DFT results

crystal & symmetry & case & lab value & method & remark & result \\
\hline
rhombohedral Sn$_4$S$_7$Se & R3m, #160 & neutral antisite S on the Sn sublattice (S$_{Sn}$) (next to 5 S and 1 Se), 24-atom supercell & - & DFT-PBEsol & - & mean radial shift ⟨Δr⟩ of the defect's first neighbours (negative if inward) -0.095 Å; maximum change in position of a host atom 0.169 Å \\
L12 PrPt3 & Pm-3m & - & a = 4.066 Å (ordered Cu3Au type) & DFT-PBEsol & - & a 4.102 Å; density 17.47 g/cm3; average distance from each atom to its closest neighbor 2.901 Å; shortest nearest-neighbor distance 2.901 Å \\
PtO2 & P63mc & sheet, 2 layers & - & PBE0@PBE & - & calculated minimum vertical band gap 4.342 eV \\
triclinic SnSi$_7$Ge$_8$ & P1, #1 & neutral vacant Si site (Va$_{Si}$) (site 5 of 7), vs. pure elements, 32 atoms/cell & - & DFT-PBE & doubtful & E$_f$ 2.49 eV \\
CsCl-type LiAg & Pm-3m, #221 & (110) slab, slab thickness = 4.4 Å & - & PW91 & - & D(E) averaged from about 0.2 eV below to about 0.2 eV above E$_F$ 0.308 states/eV per atom \\
cubic titanium(IV) carbide & - & - & formation enthalpy = -185 kJ/mol (NaCl type, 298 K) & DFT-PBEsol & - & formation energy per atom -0.90 eV per atom \\
monoclinic Ru$_2$Ni$_2$SnGeSi$_2$ & Pm, #6 & - & - & SevenNet-l3i5 (machine-learned potential) & doubtful: it relaxed to a cell whose proportions differ from the given one's by over 8% & bulk elastic modulus 161 GPa \\
B2 NiAl & Pm-3m & (110) surface, 10.2 Å film & - & revPBE & doubtful: it includes the strain energy of another functional's geometry & surface energy 1.45 J/m2 \\
Ba2MgReO6 & Fm-3m & neutral Ba vacancy, 30-atom cell & - & DFT-PBE & doubtful & D(E) averaged from about 0.4 eV below to about 0.4 eV above E$_F$ 0.189 states/eV per atom; DOS spin polarization near E$_F$ 4.88 % \\
rhombohedral Al$_2$InGaO$_6$ & R3, #146 & - & - & DFT-PBEsol & - & bulk elastic modulus 206 GPa \\
theta-aluminum(III) oxide & C2/m, #12 & neutral H interstitial (H$_{i}$), 30-atom supercell & - & PBE0@PBE & - & calculated E$_{gap}$ (HOMO-LUMO) 3.480 eV; net spin magnetic moment per cell 1 μ_B; maximum atom-resolved spin moment 0.166 μ_B \\
orthorhombic HfZrTiN$_3$ & Imm2, #44 & (010) slab, slab thickness = 4.4 Å & - & DFT-PBEsol & - & surface energy 1.61 J/m2 \\
tetragonal Li$_2$ScInO$_4$ & I-4m2, #119 & - & - & DFT-PBE & - & calculated minimum vertical band gap 3.445 eV \\
rhombohedral CsTlPb$_2$F$_6$ & R3, #146 & - & - & AM05 & - & calculated widest band gap in the vicinity of the Fermi level 3.452 eV; calculated E$_{gap}$ (HOMO-LUMO) 3.452 eV \\
rhombohedral ScIn$_5$N$_6$ & R3, #146 & O replacing N (O$_{N}$) (site 3 of 4), site fraction 1/12 & - & DFT (r2SCAN) & - & a 6.145 Å; lattice parameter c 17.17 Å; average bond length at the dopant site (4 nearest neighbors) 2.215 Å; ΔV/V (per-atom volumes) 0.991 % \\
Ga2TeSe & P3m1 & sheet, 1 layer & - & DFT (LDA) & - & cleaving energy 0.16 J/m2 \\